First-principles data

Compound, System, Method, Remark, Result
clean Si(001) 2×1, "reaction PH2C(CH3)3(g) → PHC(CH3)3* + H* (dissociative adsorption) at the two atoms of one dimer (bare Si and bare Si), surface supercell of 2.36 nm²", HSE06-D3(BJ)//r2SCAN+rVV10, r2SCAN+rVV10 missed its lab check on barriers, energy barrier measured from the adsorbed state 0.89 eV; apparent barrier referenced to separated reactants -1.10 eV; reverse reaction barrier 1.50 eV
amorphous SiO2 film surface with an areal OH density of 4.1/nm², "reaction O-H* + RuO4 → O-RuO3(OH)*, supercell area of 1.45 nm²", HSE06-D3(BJ)//r2SCAN+rVV10, r2SCAN+rVV10 missed its lab check on barriers; one patch of a glass that a learned potential made; the slab has a lower form, reaction barrier from the adsorbed state 1.50 eV; transition-state energy referenced to the reactants at infinite separation 0.81 eV